DFT results

Calculations on a neutral I vacancy in Ca2PbI6 (P-31m) (27-atom cell, from the pure elements) with LDA yield an energy of formation of 3.65 eV.
Calculations on a substitutional Cd impurity at the Ga site in GaLa₂Ni₂ (C2/c) (on 1 of 6 sublattice sites) with PET-OMat-S (machine-learned potential) yield a substitution energy E_sub of 0.75 eV.
Calculations on a substitutional Al impurity at the Si site in O₈SiTi₃ (P2/m) (on 1 of 4 sublattice sites) with r²SCAN+D3(BJ)-ATM yield a calculated largest energy gap near the Fermi level of 2.022 eV and a calculated energy of the lowest unoccupied state relative to the highest occupied state of 0.000 eV.
Calculations on the HgO₂Rb₂(110) surface (I4/mmm) (11.6 Å thick film) with HSE12s+SOC yield a calculated Eg^dir of 3.687 eV.